Computed values

We ran HSE06 hybrid DFT on Cu₃SiO₄ [C2, monoclinic] and found that its calculated VBM–CBM gap is 1.4 eV.
We ran r2SCAN+rVV10 on GeSeS₃ [P1, triclinic] and found that its mean atomic volume is 25 Å3/atom.
When FeInHf₂O₆ [P-1, triclinic] is calculated with r2SCAN+U, the density ρ is 7.06 g/cm³ and the energy above the convex hull of competing phases is 119 meV atom⁻¹.
We ran r2SCAN meta-GGA on Sc₂V₂SnGe [I4mm, tetragonal] and found that its bulk modulus K is 89 GPa.